Computed values

With rev-vdW-DF2, we obtain for an ordered monolayer of the sulfonic acid C4H10O3S (R-SO3H → RSO3* + H*, R = butyl, H* on a surface anion) on clean h-La$_2$O$_3$(0001) surface (2.99 molecules/nm², 2 per cell) (remark: not checked against measurements; includes a rearrangement of the surface) a monolayer formation energy per molecule from the uncoated substrate and the vapor (negative values favorable) of -2.80 eV and a grafting energy per unit area from the vapour onto the ungrafted surface (negative = favourable) of -8.4 eV/nm². Calculations on an ordered monolayer of the carboxylic acid C19H38O2 (R-COOH → RCOO* + ½ H2, R = octadecyl) on bare WC(0001), ending in W (3.9 molecules/nm², 2 per cell) with optB88-vdW on rev-vdW-DF2 geometries (remark: not checked against measurements; a carboxylate has bent over, and binds through its carbon too) yield a monolayer formation energy per molecule from the uncoated substrate and the vapor (negative values favorable) of -4.07 eV. With optB88-vdW on rev-vdW-DF2 geometries, we obtain for an ordered monolayer of the thiol C12H10S (R-SH → RS* + ½ H2, R = biphenyl-4-yl) on bare Rh(111) substrate (4.02 molecules/nm², 2 per cell) (remark: not checked against measurements) a monolayer formation energy per molecule from the uncoated substrate and the vapor (negative values favorable) of -2.75 eV. Calculations on an ordered monolayer of the carboxylic acid C7H5F9O2 (R-COOH → RCOO* + H*, R = 1H,1H,2H,2H-perfluorohexyl, H* on a surface anion) on bare α-Al2O3(0001) (2.04 molecules per nm², 2 per cell) with r2SCAN+rVV10 on rev-vdW-DF2 geometries (remark: not checked against measurements; includes a rearrangement of the surface; a surface atom has sunk, which raises the work function, and another form may be as low) yield a monolayer formation energy per molecule from the uncoated substrate and the vapor (negative values favorable) of -3.09 eV. With r2SCAN+rVV10 on rev-vdW-DF2 geometries, we obtain for an ordered monolayer of the aminosilane C10H17NSi (O-H* + R-SiMe2(NMe2) → O-SiMe2R* + HNMe2, R = phenyl) on hydroxylated rutile SnO2(110), with 4.7 terminal OH and 4.7 bridging OH per nm² (3.11 molecules per nm², 2 per cell) (remark: not checked against measurements; sensitive to the slab's thickness) a monolayer formation energy per molecule from the uncoated substrate and the vapor (negative values favorable) of -0.42 eV. With BEEF-vdW on rev-vdW-DF2 geometries, we obtain for an ordered monolayer of the phosphonic acid C11H23O3P (R-PO(OH)2 → RPO3H* + ½ H2, R = undec-10-enyl) on bare Au(111) (3.92 molecules per nm², 2 per cell) (remark: not checked against measurements; without the herringbone reconstruction) a monolayer formation energy per molecule from the uncoated substrate and the vapor (negative values favorable) of -0.60 eV and a WF of the uncoated surface of 5.39 eV. With optB88-vdW on rev-vdW-DF2 geometries, we obtain for an ordered monolayer of the carboxylic acid C7H5F9O2 (R-COOH → RCOO* + H*, R = 1H,1H,2H,2H-perfluorohexyl, H* on a surface anion) on bare monoclinic ZrO2(-111) (3.38 molecules per nm², 3 per cell) (remark: not checked against measurements) a monolayer formation energy per molecule from the uncoated substrate and the vapor (negative values favorable) of -2.89 eV. With r2SCAN+rVV10 on rev-vdW-DF2 geometries, we obtain for an ordered monolayer of the aminosilane C12H29NSi (O-H* + R-SiMe2(NMe2) → O-SiMe2R* + HNMe2, R = octyl) on (0001) face of 4H-SiC fully covered with OH, one on each surface Si atom (2.04 molecules/nm², 1 per cell) (remark: not checked against measurements; on the hexagonally stacked one of this polytype's two terraces) a monolayer formation energy per molecule from the uncoated substrate and the vapor (negative values favorable) of -0.87 eV. Calculations on an ordered monolayer of the thiol C11H22S (R-SH → RS* + ½ H2, R = undec-10-enyl) on bare Ir(111) substrate (3.93 molecules/nm², 1 per cell) with rev-vdW-DF2 (remark: not checked against measurements; a thicker slab probably binds a little more strongly) yield a monolayer formation energy per molecule from the uncoated substrate and the vapor (negative values favorable) of -2.61 eV and a grafting energy per unit area from the vapour onto the ungrafted surface (negative = favourable) of -10.2 eV/nm². Calculations on an ordered monolayer of the carboxylic acid C5H10O2 (R-COOH → RCOO* + ½ H2, R = butyl) on bare Al(111) substrate (4.84 molecules/nm², 1 per cell) with r2SCAN+rVV10 on rev-vdW-DF2 geometries (remark: not checked against measurements; a thicker slab binds a little more weakly) yield a monolayer formation energy per molecule from the uncoated substrate and the vapor (negative values favorable) of -2.04 eV. Calculations on an ordered monolayer of the thiol C6H6S (R-SH → RS* + ½ H2, R = phenyl) on bare Ru(0001) (3.97 molecules per nm², 2 per cell) with BEEF-vdW on rev-vdW-DF2 geometries (remark: not checked against measurements; a ring has leant over, and binds through its carbons) yield a monolayer formation energy per molecule from the uncoated substrate and the vapor (negative values favorable) of -1.78 eV. With r2SCAN+rVV10 on rev-vdW-DF2 geometries, we obtain for an ordered monolayer of the sulfonic acid C4H10O3S (R-SO3H → RSO3* + ½ H2, R = butyl) on unmodified RuAl (110) surface (3.19 molecules/nm², 2 per cell) (remark: not checked against measurements; r2SCAN+rVV10's magnetism here may be an artefact) a monolayer formation energy per molecule from the uncoated substrate and the vapor (negative values favorable) of -2.06 eV and a WF of the uncoated surface of 4.81 eV. With BEEF-vdW on rev-vdW-DF2 geometries, we obtain for an ordered monolayer of the alkene C6H12 (Ge-H* + R-CH=CH2 → Ge-CH2CH2R*, R = butyl) on Ge(111), with one H on each top Ge atom (3.61 molecules per nm², 1 per cell) (remark: not checked against measurements) a monolayer formation energy per molecule from the uncoated substrate and the vapor (negative values favorable) of -1.33 eV. With BEEF-vdW on rev-vdW-DF2 geometries, we obtain for an ordered monolayer of the carboxylic acid C7HF5O2 (R-COOH → RCOO* + H*, R = pentafluorophenyl, H* on a surface anion) on unmodified AlN (10$\bar{1}$0) surface (4.32 molecules/nm², 2 per cell) (remark: not checked against measurements) a monolayer formation energy per molecule from the uncoated substrate and the vapor (negative values favorable) of -4.16 eV. With BEEF-vdW on rev-vdW-DF2 geometries, we obtain for an ordered monolayer of the alcohol C4H10O (R-OH → RO* + H*, R = butyl, H* on a surface anion) on bare β-Ga2O3(010) (2.91 molecules per nm², 2 per cell) (remark: not checked against measurements; the uncoated surface has a lower, rebuilt form) a monolayer formation energy per molecule from the uncoated substrate and the vapor (negative values favorable) of -1.86 eV. Calculations on an ordered monolayer of the carboxylic acid C5H10O2 (R-COOH → RCOO* + H*, R = butyl, H* on a surface anion) on bare tetragonal SrTiO3(001), TiO2-ended (4.95 molecules/nm², 3 per cell) with BEEF-vdW on rev-vdW-DF2 geometries (remark: not checked against measurements) yield a monolayer formation energy per molecule from the uncoated substrate and the vapor (negative values favorable) of -1.62 eV.